Computed values

With AMSET without the carriers' screening of phonons (r2SCAN's bands fitted to HSE06's, with spin-orbit coupling), we obtain for tetragonal BeCu2SiTe4 (No. 82) (temperature: 300, bands: hse06, carriers: holes, doping: 19) a mobility of holes at 300 K by AMSET of 570 cm²/(V s), a mobility of holes at 300 K by AMSET along the second-best axis of 524 cm²/(V s), a share of polar phonons in the pure crystal's scattering of holes at 300 K of 89 %, a rate at which polar phonons scatter holes in the pure crystal at 300 K of 7.0 per ps, a mobility with 10¹⁹ holes per cm³ at 300 K by AMSET of 159 cm²/(V s) and a conductivity with 10¹⁹ holes per cm³ at 300 K by AMSET of 254 S/cm.

Calculations on orthorhombic MgS2Zn (No. 33) (temperature: 300, bands: hse06, carriers: holes, doping: 19) with AMSET without the carriers' screening of phonons (r2SCAN's bands fitted to HSE06's, with spin-orbit coupling) yield a mobility of holes at 300 K by AMSET of 12 cm²/(V s), a mobility of holes at 300 K by AMSET along the second-best axis of 12 cm²/(V s), a share of polar phonons in the pure crystal's scattering of holes at 300 K of 84 %, a rate at which polar phonons scatter holes in the pure crystal at 300 K of 77.9 per ps, a mobility with 10¹⁹ holes per cm³ at 300 K by AMSET of 8 cm²/(V s) and a conductivity with 10¹⁹ holes per cm³ at 300 K by AMSET of 12 S/cm.